{"formula": "InGaBi₂ intermetallic", "sg": "#137", "case": "(001) face, 19.7 Å film", "xc": "PBE", "remark": "doubtful", "mean density of states in a window of roughly ±0.2 eV centred on E_F [states/eV per atom]": 0.335}